First-principles data

Task: estimate the r²SCAN+rVV10 result for tetragonal (P42/nmc) HfO2 with La on 3.12% of the cation sites and H on 1.56% of the anion sites (stress-free, one quasi-random Hf31LaO63H cell).
Answer: average Bader charge of La 2.15 e, average Bader charge of Hf 2.73 e, average Bader charge of O -1.37 e and average Bader charge of H -0.62 e

Q: What does r²SCAN+rVV10 give for lanthanum-doped ZrO2, antipolar orthorhombic phase (Pbca), 6.25% of cation sites doped, 1.56% of oxygen sites vacant as compensation (polar-phase (111) in-plane lattice, ε∥ = +2%, this phase in its lowest-energy epitaxial orientation, single quasirandom Zr30La2O63 supercell)?
A: The average Bader charge of La is 2.15 e, the average Bader charge of Zr is 2.69 e and the average Bader charge of O is -1.35 e.